{"formula": "ordered Si₂.₅Ge₀.₅C₂", "sg": "No. 8", "xc": "DFT-r2SCAN", "density of states within about 0.4 eV of the Fermi energy [states/eV per atom]": 0.078}
{"formula": "SnGe₂SeTe₂ (010)", "sg": "No. 8", "case": "10.4 Å film", "xc": "DFT-r2SCAN", "VBM depth below vacuum [eV]": 4.6}
{"formula": "SnZnSSe", "sg": "R3m", "xc": "rev-vdW-DF2", "E_form [eV/atom]": -0.5}
{"formula": "MoAs₂ (molybdenum diarsenide)", "sg": "No. 139", "case": "neutral H at an interstitial site (Hᵢ), 27-atom cell, As-rich", "xc": "DFT (LDA)", "remark": "doubtful: it includes the strain energy of another functional's geometry", "defect formation energy [eV]": 2.1}